First-principles data

When a random alloy of La2MgRh0.5Ti0.5O6 (P21/c) is calculated with r2SCAN meta-GGA, the site-averaged size of the atomic-sphere spin moment on rhodium is 0.53 μB.

When a random mixed crystal of LuNiₓRh₁₋ₓO₃ (x = 0.25) (#14) is calculated with r2SCAN+U, the site-averaged size of the atomic-sphere spin moment on nickel is 1.63 μB and the site-averaged size of the atomic-sphere spin moment on rhodium is 0.15 μB.

When a random alloy of B0.967V0.033N (P63/mmc) is calculated with r2SCAN+rVV10 (remark: The cell didn't keep the structure that is given, since its atoms moved up to 1.1 Å from their sites, so its values are those of a distorted form), the site-averaged size of the atomic-sphere spin moment on vanadium is 1.29 μB.

We ran r2SCAN meta-GGA on a random alloy of Ta0.25Mn0.75B2 (P6/mmm) and found that its site-averaged size of the atomic-sphere spin moment on manganese is 3.07 μB.

We ran r2SCAN meta-GGA on a random mixed crystal of MnₓGa₁₋ₓPd₂ (x = 0.5) (#62) and found that its site-averaged size of the atomic-sphere spin moment on manganese is 4.12 μB.

We ran r2SCAN meta-GGA on a random mixed crystal of La₂Cu₀.₇₅Pd₀.₂₅O₄ (#139) and found that its site-averaged size of the atomic-sphere spin moment on copper is 0.48 μB.

We ran r2SCAN meta-GGA on a random alloy of V0.25Cr0.75B2 (P6/mmm) and found that its site-averaged size of the atomic-sphere spin moment on chromium is 1.91 μB and its site-averaged size of the atomic-sphere spin moment on vanadium is 0.45 μB.

When a random mixed crystal of VₓNb₁₋ₓPt₂ (x = 0.25) (#71) is calculated with r2SCAN meta-GGA, the site-averaged size of the atomic-sphere spin moment on vanadium is 0.85 μB.

We ran r2SCAN+U on a random alloy of La2NiPt0.5Ti0.5O6 (P21/c) and found that its site-averaged size of the atomic-sphere spin moment on nickel is 1.68 μB.

We ran r2SCAN meta-GGA on a random mixed crystal of FeₓCo₁₋ₓSi (x = 0.75) (#198) and found that its site-averaged size of the atomic-sphere spin moment on iron is 1.07 μB and its site-averaged size of the atomic-sphere spin moment on cobalt is 0.41 μB.

When a random mixed crystal of BₓRu₁₋ₓAs (x = 0.967) (#216) is calculated with r2SCAN meta-GGA, the site-averaged size of the atomic-sphere spin moment on ruthenium is 0.30 μB.

We ran r2SCAN meta-GGA on a random mixed crystal of Cu₂Mg₀.₅Mn₀.₅SiSe₄ (#31) and found that its site-averaged size of the atomic-sphere spin moment on manganese is 4.27 μB.

We ran r2SCAN+U on a random mixed crystal of LuVₓCr₁₋ₓO₃ (x = 0.25) (#62) and found that its site-averaged size of the atomic-sphere spin moment on chromium is 2.38 μB and its site-averaged size of the atomic-sphere spin moment on vanadium is 1.47 μB.